Sn2GeO3 (space group C2/c) was studied in SevenNet-0 (machine-learned potential), where its volume equals 15.6 Å³/atom.
Within PET-OMat-S (machine-learned potential), Cd3HgZn3S7 (space group R3m) is found to have a bulk modulus of 57 GPa.
PbSnMgSe3 (space group P21/m) was studied in GGA-PBEsol, where its volume equals 28.0 Å³/atom.
A15 Nb3Ir (under uniaxial strain of +1% in the [111] direction) was studied in GGA-PBEsol, where its density of states within about 0.2 eV of the Fermi level equals 0.677 states/eV per atom, its energy relative to the unstrained cell equals 1.125 meV/atom and its uniaxial stress, positive in tension equals 2.252 GPa.
Cs3SO4H (space group P-43m) (under uniaxial strain of +1% in the [111] direction) was studied in HSE, where its volume equals 24.3 Å³/atom.
Pt2Al3 (space group P-3m1) (-1.2% uniaxial strain along [0001]) was studied in r²SCAN, where its volume equals 15.8 Å³/atom.
Within GGA-PBEsol, Sr3Al3Si2VO14 (space group P321) (remark: without LO-TO splitting) is found to have a highest zone-center phonon of 981 cm-1.
Within HSE06@PBE, ZnS (space group P63mc) (+2% isotropic strain within the (0001) plane) is found to have a calculated band gap of 3.06 eV. Measurements on unstrained ZnS (zinc blende, F-43m) find a band gap of 3.7 eV.
Within GGA-PBEsol, MnIr2Ga4 (space group R-3m) is found to have a magnetic moment of 0.45 μB/atom.
Within HSE, BaSr3Zr4O12 (space group P-42m) is found to have a calculated band gap of 5.08 eV.
NaHoO2 (space group R-3m) was studied in GGA-PBEsol, where its formation energy equals -2.74 eV/atom.
La4MoSbSe2 (space group P2/m) was studied in AM05, where its density of states within about 0.2 eV of the Fermi level equals 0.675 states/eV per atom, its spin polarisation near the Fermi level equals -62.90 % and its largest spin moment on one atom equals 0.817 μB.
C6H14P4O4Te2 (space group P-1) (+1.2% isotropic strain within the (001) plane) was studied in HSE06+D3(BJ), where its electron effective mass equals 0.85 m_e.
BeHgC2N4 (space group C222) was studied in r²SCAN, where its volume equals 13.1 Å³/atom.
Within HSE, Mg4LaGa3 (space group P4/mmm) is found to have a volume of 22.8 Å³/atom.
Within SevenNet-l3i5+D3(BJ) (machine-learned potential), NaScPb2O6 (space group R3) is found to have an elastic constant C44 of 48.54 GPa, a Poisson's ratio (Hill average) of 0.301, a longitudinal speed of sound in a polycrystal of 4.860 km/s, a transverse speed of sound in a polycrystal of 2.593 km/s and an elastic Debye temperature of 362.8 K.
Within HSE, Sc4SbTe4 (space group C2/m) (under uniaxial strain of +2% in the [001] direction) is found to have a calculated band gap of 0.00 eV.
SC16 GaAs ([110] axis strained by +2%, remaining dimensions unchanged) was studied in GGA-PBEsol, where its energy relative to the unstrained cell equals 3.145 meV/atom and its uniaxial stress, positive in tension equals 2.404 GPa.
Pb2ZrO2Se2 (space group I4/mmm) (under uniaxial strain of +2% in the [110] direction) was studied in HSE, where its calculated band gap equals 1.78 eV.
Within LDA, Pd5Cu (space group Cmmm) is found to have a density of states within about 0.2 eV of the Fermi level of 1.418 states/eV per atom.
Cs2NaNF6 (space group Fm-3m) was studied in CAM-B3LYP, where its calculated smallest direct gap equals 7.243 eV.
BAl2P2As (space group P3m1) was studied in PET-MAD-S 1.6 (machine-learned potential), where its shear modulus (Hill average) equals 59.31 GPa, its Young's modulus (Hill average) equals 146.3 GPa, its elastic constant C11 equals 167.9 GPa, its elastic constant C12 equals 51.03 GPa, its elastic constant C13 equals 40.36 GPa and its elastic constant C33 equals 230.8 GPa.
Within PET-MAD-S 1.6 (machine-learned potential), ZrVMo2N4 (space group P3m1) is found to have a volume of 10.2 Å³/atom.
Within r²SCAN, K2MnGeF6 (space group R-3) (-2% isotropic strain within the (0001) plane) is found to have a volume of 15.3 Å³/atom.